bare InP(111)A(2×2) slab, reaction Ga(CH3)3(g) → Ga(CH3)2* + CH3* (dissociative adsorption; Ga(CH3)2 goes to the P atom and CH3 to the In atom) at two bonded surface atoms (bare In and bare P), 1.80 nm² cell by r2SCAN+rVV10 -> Ga-P distance at the transition state (a bond that the reaction forms) 2.39 Å, C-In distance at the transition state (a bond that the reaction forms) 2.30 Å, Ga-C distance at the transition state (a bond that the reaction breaks) 2.52 Å, lower bound on the transition state's imaginary frequency 71 cm-1
clean (110) surface of GaP, etch step (*P)2(*PH)GaBr → the surface without it + GaBr(g) (GaBr leaving; once the site has reacted with 1 HBr), 1.25 nm² cell by r2SCAN+rVV10 (remark: a structure isn't fully relaxed; it's only for a move to another site; its electronic state is in doubt; the saddle may be that of another motion) -> Ga-P distance at the transition state (a bond that the reaction breaks, shortest of 3) 2.94 Å, Ga-P distance at the transition state (a bond that the reaction breaks, longest of 3) 5.17 Å, lower bound on the transition state's imaginary frequency 182 cm-1